Calculations on Cu bulk self-diffusion with RPBE (remark: the same calculation in r2SCAN missed its lab check) yield a migration barrier of the Cu vacancy of 0.69 eV and a migration barrier of the Cu self-interstitial of 0.12 eV.
With DFT-PBEsol, we obtain for Cu self-diffusion along the coincidence interface of Cu(111) with O-terminated α-quartz SiO2(0001) (periodic interface cell with 4:1 surface cells, 0° between the lattices, SiO2 strain 2.8% × 2.8%) (remark: the same calculation in r2SCAN missed its lab check; an idealized interface) a copper vacancy migration barrier in the [-101] direction of 1.10 eV and a copper vacancy migration barrier in the [1-21] direction of 1.10 eV.
Calculations on Cu self-diffusion along the coincidence interface of Cu(111) with C-terminated 3C-SiC(-1-1-1) (matched at 13:9 surface cells, rotated by 13.9°, SiC strained by -1.4% and -1.4%) with DFT-r2SCAN (remark: this method missed its lab check; an idealized interface) yield a copper vacancy migration barrier in the [-101] direction of 0.57 eV and a copper vacancy migration barrier in the [1-21] direction of 0.57 eV.